First-principles data

When FeSbO4 (ferric antimonate) [No. 109] (+2.4% biaxial strain parallel to (001)) is calculated with HSE06, the calculated E_gap is 2.8 eV.

We ran HSE06 on Cs2Li4ReO6 [No. 164] and found that its calculated E_gap is 1.3 eV.